Calculated properties

formula; symmetry; functional; remark; bulk modulus B_0 [GPa]
Ge4 Ir1 Pt3 Ti4; P-43m, no. 215; PET-OMAD-S (machine-learned potential); -; 152
Al1 Au2 Ca1; P63/mmc, no. 194; HSE06; -; 60
BaCuAlSi2; I-4m2; SevenNet-l3i5 (machine-learned potential); -; 73
B1 Rh6 Zr2; Fm-3m, no. 225; HSE06; -; 245
Cl1 Cs1 H1 Rb1; R3m, no. 160; PET-OMat-S (machine-learned potential); -; 11
F6 In1 Y1; Fm-3m, no. 225; PBEsol; -; 84
CuSi2P3; Imm2; PBEsol; -; 104
Al1 Sc1 Zr2; Pmm2, no. 25; SevenNet-l3i5 (machine-learned potential); doubtful: it relaxed to a cell whose proportions differ from the given one's by over 8%; 70